Simulation summary

Task: estimate the PET-MAD-S 1.6 (machine-learned potential) result for the (100) surface of Ir2Pt (I4/mmm) (8.2 Å film).
Answer: specific surface energy 2.60 J/m^2

Q: What does optB88-vdW give for Hf2ZrC3(100) surface (I4/mmm) (d_slab = 9.8 Å) (remark: doubtful: it includes the strain energy of another functional's geometry)?
A: The specific surface energy is 3.83 J/m^2.

Task: estimate the AM05 result for a neutral Ti vacancy in TiNi3Si4 (Pm) (32-atom cell).
Answer: average DOS within approximately ±0.4 eV of the Fermi level 0.543 states/eV per atom

Task: estimate the PBEsol result for CuAgZnSiS4 (I-4).
Answer: ΔH_mix relative to Cu2ZnSiS4 (I-4) and Ag2ZnSiS4 (I-4) -0.479 meV atom⁻¹

Task: estimate the HSE06 result for the (10-10) surface of Ag5Se (P-62m) (4.4 Å film) (remark: doubtful: it includes the strain energy of another functional's geometry).
Answer: specific surface energy 0.82 J/m^2

Task: estimate the HISS result for Zr6GeBi2(10-10) surface (P-62m) (d_slab = 13.2 Å).
Answer: average DOS within approximately ±0.2 eV of the Fermi level 0.567 states/eV per atom

Task: estimate the mBEEF result for WNi3(100) surface (I4/mmm) (d_slab = 8.9 Å).
Answer: average DOS within approximately ±0.2 eV of the Fermi level 0.813 states/eV per atom

Q: What does PBEsol give for Ca5MnP4(010) surface (Cm) (d_slab = 8.1 Å) (remark: not the ground state)?
A: The work function φ is 3.14 eV.

Q: What does LDA give for a neutral V_Ta center (next to 4 Mo and 4 Ta) in Ta3Mo5 (R3m) (32-atom supercell, Ta-rich conditions) (remark: doubtful: it includes the strain energy of another functional's geometry)?
A: The E_f is 4.07 eV.

Task: estimate the PBEsol result for the (110) surface of LaYAg2 (Fm-3m) (5.2 Å film).
Answer: specific surface energy 0.95 J/m^2

Task: estimate the PET-OMat-S (machine-learned potential) result for an Au_Ru center in RuRhPt2Al4 (P4mm) (substitution level 1/4).
Answer: ΔE_sub 1.30 eV

Q: What does HSE06 give for Ba4SbBr5(010) surface (C2/m) (d_slab = 7.4 Å)?
A: The average nearest-neighbour interatomic distance is 3.189 Å, the geometric slab thickness excluding atomic radii is 5.925 Å and the shortest interatomic distance is 3.087 Å.